Q: What does r2SCAN give for the Cr3Ir4MoO20(100) surface in P1?
A: The E_surf is 0.88 J m-2.

Q: What does r2SCAN+U give for the Lu3CuO6(012) surface in P-1?
A: The E_surf is 1.25 J m-2.

Task: estimate the r2SCAN result for the RbLi(NO3)2(100) surface in P-42_1m.
Answer: E_surf 0.06 J m-2

Q: What does r2SCAN give for the Ti3Mn4Al(100) surface in P4/mmm?
A: The E_surf is 1.80 J m-2.

Task: estimate the r2SCAN result for the LaFe3O6(10-1) surface in C2 (remark: perhaps lowered by a distortion).
Answer: E_surf 1.19 J m-2

Task: estimate the PBEsol result for the HfFeP(210) surface in Pnma (spin-paired calculation).
Answer: E_surf 2.36 J m-2

Q: What does r2SCAN give for the SrMn2Co2GaAl2As(001) surface in P4mm?
A: The E_surf is 0.90 J m-2.

Q: What does r2SCAN give for the (112) surface of ScSiO2N in Pna21 (remark: perhaps lowered by a distortion)?
A: The E_surf is 1.17 J m-2.

Q: What does PBEsol give for the (051) surface of FeSi2P3 in Imm2?
A: The E_surf is 0.71 J m-2.

Task: estimate the r2SCAN result for the β-CoAl(110) surface.
Answer: E_surf 2.39 J m-2

Q: What does r2SCAN give for the MoFe3Al8(110) surface in P4/mmm?
A: The E_surf is 1.60 J m-2.

Task: estimate the r2SCAN result for the Ni5Zn(11-20) surface in P6_3/mcm.
Answer: E_surf 1.97 J m-2

Task: estimate the r2SCAN result for the pyrochlore Ca2Ru2O7(110) surface (remark: may be polar).
Answer: E_surf 1.34 J m-2

Q: What does r2SCAN give for the (221) surface of Hf9Zn7 in Pm-3m?
A: The E_surf is 1.98 J m-2.

Task: estimate the r2SCAN+rVV10 result for the Li4Pm2TlIn(101) surface in P4/mmm (remark: perhaps lowered by a distortion).
Answer: E_surf 1.05 J m-2

Q: What does r2SCAN give for the (01-12) surface of CuNbN2 in R-3m?
A: The E_surf is 0.66 J m-2.